formula, system, functional, remark, initial-state O 1s binding-energy shift (relative to its element's mean in the defect-free film) [eV], initial-state O 1s binding-energy shift (relative to the same atom without the defect) [eV]
amorphous InGaO_x (In/Ga = 3/1), "O atom (bonded to 4 In; 3.90 Å from the defect) at an O vacancy holding two H (charge +2; as one H on metal and a hydroxyl; the missing O was bonded to 3 In and 1 Ga; nearest metals In at 2.1 Å, Ga at 2.2 Å, In at 2.2 Å, In at 2.5 Å and In at 3.4 Å)", DFT (r2SCAN), "not checked against measurements; a learned potential made the glass; without the cell's charged background, about 0.2 eV higher per unit of positive charge; with the core hole its sign may differ", -0.18, 0.10